{"compound": "bare amorphous InGaZnO4", "system": "C atom (bonded to 3 H and Ga; C-Ga 1.95 Å) of intact adsorbed GaMe3, coverage 0.86 per nm²", "method": "r2SCAN ΔSCF on r2SCAN+rVV10 geometries", "remark": "not checked against measurements; one small patch, and a learned potential made the glass; at best metastable, as a reacted form is lower", "core-level C 1s binding-energy shift (relative to C bonded to 3 H and Ga in gaseous GaMe3) [eV]": -0.49, "initial-state part of the C 1s shift (relative to C bonded to 3 H and Ga in gaseous GaMe3) [eV]": 0.51, "final-state (screening) part of the C 1s shift (relative to C bonded to 3 H and Ga in gaseous GaMe3) [eV]": -1.00}
{"compound": "dried amorphous SiO2, with strained, exposed Si and 1.4 free OH per nm²", "system": "C atom (bonded to 3 H and C; one of 3 alike) of intact adsorbed tBuCOOH, coverage 0.69 per nm²", "method": "r2SCAN ΔSCF on r2SCAN+rVV10 geometries", "remark": "not checked against measurements; one small patch, and a learned potential made the glass; the surface is metastable, as it has a lower form; at best metastable, as a reacted form is lower", "core-level C 1s binding-energy shift (relative to C bonded to 3 H and C in gaseous tBuCOOH) [eV]": 0.52, "initial-state part of the C 1s shift (relative to C bonded to 3 H and C in gaseous tBuCOOH) [eV]": 1.03, "final-state (screening) part of the C 1s shift (relative to C bonded to 3 H and C in gaseous tBuCOOH) [eV]": -0.51}
{"compound": "bare TiN(100)", "system": "C atom (bonded to 3 H and Si; one of 3 alike) of intact adsorbed SiMe3(OEt), coverage 0.86 per nm²", "method": "PBEsol ΔSCF on r2SCAN+rVV10 geometries", "remark": "not checked against measurements; the hole is probably overscreened in this small cell", "core-level C 1s binding-energy shift (relative to C bonded to 3 H and Si in gaseous SiMe3(OEt), after adding the adsorbate-free surface's work function) [eV]": -1.35}
{"compound": "bare Ir(111)", "system": "C atom (bonded to H, C and N, and to Ir of the surface; one of 2 alike) of intact adsorbed pyrrole, coverage 0.98 per nm²", "method": "PBEsol ΔSCF on r2SCAN+rVV10 geometries", "remark": "not checked against measurements", "core-level C 1s binding-energy shift (relative to C bonded to H, N and C in gaseous pyrrole, after adding the adsorbate-free surface's work function) [eV]": 0.31}